| crystal | case | theory | remark | result |
|---|---|---|---|---|
| F-43m InP containing 3.1×10²⁰ cm⁻³ of Se_P defects (1.56% of P sites) | periodic array of neutral dopants, at the undoped r2SCAN+rVV10 lattice, no spin-orbit coupling | TASK on r²SCAN geometries | the same calculation in HSE06 missed its lab check | Burstein–Moss shift of the undoped host at the same electron concentration in the rigid-band approximation 0.712 eV; optical effective mass for the same electron doping modeled by a rigid Fermi-level shift in the undoped host 0.267 m_e; unscreened intraband plasma energy ħω_p of the dopant-free host with the Fermi level rigidly shifted to the same electron density 1.26 eV |
| InP (F-43m) with Ge on 3.12% of the P sites (6.1×10²⁰ cm⁻³) | periodic array of neutral dopants, at the undoped r2SCAN+rVV10 lattice, no spin-orbit coupling | LAK on r²SCAN geometries | the same calculation in HSE06 missed its lab check | doping-induced increase in optical bandgap 0.143 eV |
| P42/mnm SnO2 with [Br_O] = 1.1×10²¹ cm⁻³ (2.08% of O sites) | periodic array of neutral dopants, at the undoped r2SCAN lattice, site symmetry m, no spin-orbit coupling | LAK on r²SCAN geometries | the same calculation in HSE06 missed its lab check; another form is close in energy, and other methods may prefer it | Burstein–Moss shift of the undoped host at the same electron concentration in the rigid-band approximation 1.445 eV; optical effective mass for the same electron doping modeled by a rigid Fermi-level shift in the undoped host 0.408 m_e; unscreened intraband plasma energy ħω_p of the dopant-free host with the Fermi level rigidly shifted to the same electron density 1.97 eV |
| R3m phase of InGaZnO4 with titanium impurities occupying 6.25% of the gallium lattice sites (7.7×10²⁰ per cm³) | crystal with Ga and Zn in separate layers, periodic array of neutral dopants, at the undoped r2SCAN lattice, no spin-orbit coupling | LAK on r²SCAN geometries | the same calculation in HSE06 missed its lab check | Burstein–Moss shift of the undoped host at the same electron concentration in the rigid-band approximation 0.979 eV; optical effective mass for the same electron doping modeled by a rigid Fermi-level shift in the undoped host 0.394 m_e; unscreened intraband plasma energy ħω_p of the dopant-free host with the Fermi level rigidly shifted to the same electron density 1.64 eV |
| InP (F-43m) with Si on 1.56% of the In sites (3.1×10²⁰ cm⁻³) | periodic array of neutral dopants, at the undoped r2SCAN+rVV10 lattice, no spin-orbit coupling | DFT (r2SCAN) | the same calculation in HSE06 missed its lab check | Burstein–Moss shift of the undoped host at the same electron concentration in the rigid-band approximation 0.893 eV; optical effective mass for the same electron doping modeled by a rigid Fermi-level shift in the undoped host 0.258 m_e; unscreened intraband plasma energy ħω_p of the dopant-free host with the Fermi level rigidly shifted to the same electron density 1.28 eV |
| Ge (Fd-3m) with P on 1.85% of the Ge sites (8.1×10²⁰ cm⁻³) | periodic array of neutral dopants, at the undoped r2SCAN lattice, no spin-orbit coupling, conduction band edge taken at L | LAK on r²SCAN geometries | the same calculation in HSE06 missed its lab check | Burstein–Moss shift of the undoped host at the same electron concentration in the rigid-band approximation 0.397 eV; optical effective mass for the same electron doping modeled by a rigid Fermi-level shift in the undoped host 0.188 m_e; unscreened intraband plasma energy ħω_p of the dopant-free host with the Fermi level rigidly shifted to the same electron density 2.44 eV |
| C2/m β-Ga2O3 with 4.17% Ta-for-Ga substitution (1.6×10²¹ dopants per cm³) | periodic array of neutral dopants, site beside 6 O, at the undoped r2SCAN lattice, no spin-orbit coupling | HSE06 on r²SCAN geometries | this method missed its lab check | Burstein–Moss shift of the undoped host at the same electron concentration in the rigid-band approximation 1.395 eV; optical effective mass for the same electron doping modeled by a rigid Fermi-level shift in the undoped host 0.466 m_e; unscreened intraband plasma energy ħω_p of the dopant-free host with the Fermi level rigidly shifted to the same electron density 2.17 eV |
| GaN (P63mc) with Te on 1.39% of the N sites (6.1×10²⁰ cm⁻³) | periodic array of neutral dopants, at the undoped r2SCAN lattice, no spin-orbit coupling | TASK on r²SCAN geometries | the same calculation in HSE06 missed its lab check | Burstein–Moss shift of the undoped host at the same electron concentration in the rigid-band approximation 1.070 eV; optical effective mass for the same electron doping modeled by a rigid Fermi-level shift in the undoped host 0.363 m_e; unscreened intraband plasma energy ħω_p of the dopant-free host with the Fermi level rigidly shifted to the same electron density 1.52 eV |